{"compound": "rhombohedral SnSb₂Se₂Te₂", "space_group": "R3m, no. 160", "system": "nanosheet, 1L", "method": "PBE+D3(BJ)", "cleavage energy E_cl [J/m2]": 0.48}